Task: estimate the r²SCAN+rVV10 result for amorphous (HfO₂)₀.₅₆₇(BaO)₀.₄₀₂(La₂O₃)₀.₀₃₁ (remark: a learned potential made the glass).
Answer: harmonic phonon specific heat at 100 K 0.142 J g⁻¹ K⁻¹, harmonic phonon specific heat at 150 K 0.196 J g⁻¹ K⁻¹, harmonic phonon specific heat at 200 K 0.234 J g⁻¹ K⁻¹, harmonic phonon specific heat at 250 K 0.262 J g⁻¹ K⁻¹, harmonic phonon specific heat at 300 K 0.281 J g⁻¹ K⁻¹ and harmonic phonon specific heat at 400 K 0.306 J g⁻¹ K⁻¹